Computed values

decomposition COH* → CO* + H* over Si-terminated IrSi(011), indexed with b < a < c by r2SCAN+rVV10//rev-vdW-DF2 (remark: not checked against measurements) => surface reaction energy ΔE, each adsorbate in its own cell -1.17 eV
loss of one I atom from adsorbed SiBr3I to the surface, forming SiBr3* and I*, on Si-terminated TiSi2 (C54) (111) by optB88-vdW//rev-vdW-DF2 (remark: not checked against measurements) => surface reaction energy ΔE, each adsorbate in its own cell -1.20 eV
(2×1)-reconstructed Si(100) carrying one H on every dimer atom, etch step H(g) → H (on the site's own Si), with the surface's Ge-Si parted (the first reaction of H• near the Si-Si back bond of (*Ge)(*Si)(*SiH)SiH; Ge in place of one of the site's Si neighbours), lateral cell area of 1.18 nm² by RPBE//r2SCAN+rVV10 (remark: not checked against measurements) => energy of the product relative to the separated reactants -1.03 eV
surface reaction cyclo[C(CH2CH3)(SiH2)CHCHCHCH](ads) → EtCp(ads) + SiH2(ads) on Ni-terminated δ-Ni2Si(100) (b < a < c setting) by RPBE//rev-vdW-DF2 (remark: not checked against measurements) => surface reaction energy ΔE, each adsorbate in its own cell -0.10 eV
the reaction HCN* → CH* + N* on Si-terminated PtSi(011) (axes b < a < c) by optB88-vdW//rev-vdW-DF2 (remark: not checked against measurements; the surface itself rearranges) => surface reaction energy ΔE, each adsorbate in its own cell 1.44 eV
methylated amorphous SiO2 (a model of SiOCH), with 2.8 Si-CH3 and 1.4 OH per nm², reaction O-H* + GeH4 → O-GeH3* + H2, 1.45 nm² cell by optB88-vdW//r2SCAN+rVV10 (remark: not checked against measurements; one patch of a glass that a learned potential made; the slab may have a lower form) => adsorbed-product state energy with respect to the isolated reactants -0.50 eV, reaction energy from the separated reactants to the separated products -0.41 eV, byproduct desorption energy, E_des 0.09 eV
reaction Si(CH3)2(N(C(CH3)(NCH3))(CH3))* → Si(CH3)(N(C(CH3)(NCH3))(CH3))* + CH3* on Cu(111) by r2SCAN+rVV10//rev-vdW-DF2 (remark: not checked against measurements) => surface reaction energy ΔE, each adsorbate in its own cell 0.84 eV
elementary step CHCHC(CHC)CHC* + * → CCHCCHC* + C2H2* on Ni(111) by optB88-vdW//rev-vdW-DF2 (remark: not checked against measurements) => surface reaction energy ΔE, each adsorbate in its own cell -0.01 eV
*CH3OH → *CH3O + *H over Ir(211) by r2SCAN+rVV10//rev-vdW-DF2 (remark: not checked against measurements) => surface reaction energy ΔE, each adsorbate in its own cell -0.87 eV
Ge(100)-(2×1), with one H on each dimer atom, etch step (*Ge)2(*GeH)GeH + H(g) → (*Ge)2GeH2 + *GeH• (H• breaking the Ge-Ge dimer bond), 1.28 nm² cell by RPBE//r2SCAN+rVV10 (remark: not checked against measurements) => energy change on forming the product from the separated reactants -1.18 eV
(CH3)3CNH2* + O* → CH3C(CH2)(CH3)NH2* + OH* on Ru(0001) by r2SCAN+rVV10//rev-vdW-DF2 (remark: not checked against measurements) => surface reaction energy ΔE, each adsorbate in its own cell 0.39 eV
amorphous InGaZnO4 with 6.9 OH/nm², reaction O-H* + Ru(EtCp)2 → O-Ru(EtCp)* + EtCpH (Ru(EtCp)2 = bis(ethylcyclopentadienyl)ruthenium) at a full inhibitor layer of butanethiol (bound by BuSH + OH* → C4H9S* + H2O; 5.2 per nm²), less one molecule per cell,, lateral cell area: 1.16 nm² by optB88-vdW//r2SCAN+rVV10 (remark: not checked against measurements; one patch of a glass that a learned potential made; the reference layer relaxed to a lower form; the slab has a lower form) => reaction energy from the separated reactants to the separated products 2.02 eV
PF2(a) → PF(a) + F(a) on IrAl(110)-Al/Ir by RPBE//rev-vdW-DF2 (remark: not checked against measurements; an adsorbate has partly split) => surface reaction energy ΔE, each adsorbate in its own cell 0.28 eV
the reaction SiBr3CH3* → SiBr2CH3* + Br* on Si-terminated NbSi2(10-12) by RPBE//rev-vdW-DF2 (remark: not checked against measurements) => surface reaction energy ΔE, each adsorbate in its own cell -0.79 eV
(2×1) oxygen-covered Mo(110) surface (½ ML in threefold sites), reaction Mo(CO)6 → Mo(CO)5* + CO*, lateral cell area: 1.12 nm² by r2SCAN+rVV10 (remark: not checked against measurements) => adsorbed-product state energy with respect to the isolated reactants -1.22 eV
the reaction Ru(EtCp)2* → Ru(cyclo[C(CHCH3)CHCHCHCH])(EtCp)* + H* on Ru/Si-terminated CsCl-type RuSi(110) by optB88-vdW//rev-vdW-DF2 (remark: this method puts whole depositions too far uphill) => surface reaction energy ΔE, each adsorbate in its own cell 0.39 eV
SiFN(CH3)2(a) → SiN(CH3)2(a) + F(a) on NiSi(111)-Ni/Si by r2SCAN+rVV10//rev-vdW-DF2 (remark: not checked against measurements; the surface itself rearranges) => surface reaction energy ΔE, each adsorbate in its own cell -0.38 eV
splitting of surface-bound Al(N(CH3)3) into Al and N(CH3)3 adsorbates on an Al3Ta(110) slab terminated by a layer of aluminum by r2SCAN+rVV10//rev-vdW-DF2 (remark: this method puts whole depositions too far uphill) => surface reaction energy ΔE, each adsorbate in its own cell -0.45 eV
the reaction (CH3)2NNH2* → N(CH3)2* + NH2* on Rh(111) precovered with 6.0 N per nm², 1.01 nm² cell by rev-vdW-DF2 (remark: not checked against measurements; the layer has a lower arrangement that the search missed) => surface reaction energy ΔE, each adsorbate in its own cell -0.35 eV
reaction Mo(N(CH3)2)2* + H* → Mo(N(CH3)2)* + HN(CH3)2* on Si-terminated hexagonal MoSi2(10-11) by rev-vdW-DF2 (remark: this method puts whole depositions too far uphill) => surface reaction energy ΔE, each adsorbate in its own cell 0.02 eV
CH2NH* dissociation to CH2N* and H* on the Mo/N termination of β-Mo2N(001) by rev-vdW-DF2 (remark: not checked against measurements) => surface reaction energy ΔE, each adsorbate in its own cell -0.02 eV
amorphous Al2O3 with 7.2 OH/nm², reaction [C6H6N]* + HfCl4 → Cl* + [C6H6N]HfCl3 at a full inhibitor layer of aniline (bound by aniline + OH* → C6H6N* + H2O; 4.5 per nm²), lateral cell area: 1.11 nm² by HSE06-D3(BJ)//r2SCAN+rVV10 (remark: not checked against measurements; one patch of a glass that a learned potential made; the slab has a lower form) => reaction energy from the separated reactants to the separated products 0.54 eV
Re(0001) with 1.0 Cl/nm² on the terrace, etch step *ReCl4 + *Cl → ReCl5(g) (the Re is an adatom, and takes Cl from the terrace), lateral cell area of 1.05 nm² by rev-vdW-DF2//r2SCAN+rVV10 (remark: not checked against measurements; a structure isn't fully relaxed) => reaction energy to the most stable adsorbed product state found 0.65 eV
amorphous Si3N4 with surface densities of 4.3 NH2 and 4.3 NH per nm², reaction Ru(chd)(CO)3 → RuC9H8O3(NH2)* (in which the surface's Si-N bond parts, with what it took from the surface in brackets; Ru(chd)(CO)3 = tricarbonyl(1,3-cyclohexadiene)ruthenium), lateral cell area: 1.16 nm² by ωB97M-V//r2SCAN+rVV10 (remark: not checked against measurements; its edge-sharing tetrahedra may be unusually reactive; one patch of a glass that a learned potential made; the slab has a lower form) => adsorbed-product state energy with respect to the isolated reactants -0.59 eV
surface reaction Al(N(CH3)2)Br2(ads) → AlBr2(ads) + N(CH3)2(ads) on Al3Sc(111), Al/Sc-terminated by optB88-vdW//rev-vdW-DF2 (remark: this method puts whole depositions too far uphill) => surface reaction energy ΔE, each adsorbate in its own cell 0.36 eV
amorphous ZrSiO4, reaction Si-O + H2O → Si-OH + H-O of one molecule with one Si-O bond, mean over 3 typical bonds by PBE0-D3(BJ) on r2SCAN+rVV10 geometries (remark: the same calculation in r2SCAN+rVV10 missed its lab check on reaction energies; a learned potential made the glass; the search is unsure in glasses with a metal; at some sites the attacked bond doesn't fully break) => product-state energy with the free molecule plus empty glass as the zero of energy (negative = more stable) 0.30 eV
pristine TiN(100), reaction MoOCl4 → MoOCl3* + Cl* at a full inhibitor layer of aniline (bound by aniline → C6H6N* + ½ H2; 4.5 per nm²), lateral cell area: 1.78 nm² by rev-vdW-DF2//r2SCAN+rVV10 (remark: not checked against measurements; its electronic state is in doubt; other bonds change too) => adsorbed-product state energy with respect to the isolated reactants -0.58 eV
surface reaction Ta(NH)F3(a) → Ta(NH)F2(a) + F(a) on the N termination of ε-TaN(10-11) by rev-vdW-DF2 (remark: this method puts whole depositions too far uphill) => surface reaction energy ΔE, each adsorbate in its own cell -0.49 eV
CH2N_ad → HCN_ad + H_ad on Al-terminated γ-TiAl (110) by rev-vdW-DF2 (remark: not checked against measurements) => surface reaction energy ΔE, each adsorbate in its own cell -0.19 eV
*CH3CH2CH2CH2 → *CH3CH2CH2CH + *H over W(110) by RPBE//rev-vdW-DF2 (remark: not checked against measurements) => surface reaction energy ΔE, each adsorbate in its own cell -0.44 eV
dissociation of adsorbed C2H5 into adsorbed CH3 and CH2 on the Si-terminated (112) surface of tetragonal WSi2 by RPBE//rev-vdW-DF2 (remark: not checked against measurements; the surface itself rearranges) => surface reaction energy ΔE, each adsorbate in its own cell 0.05 eV
pristine Pt(111), reaction SiMe2(NMe2)2 → SiMe2(NMe2)* + NMe2* (SiMe2(NMe2)2 = bis(dimethylamino)dimethylsilane), lateral cell area: 1.07 nm² by rev-vdW-DF2//r2SCAN+rVV10 (remark: not checked against measurements; its electronic state is in doubt) => ΔE_rxn (separated reactants → adsorbed products, surface annealed) -2.06 eV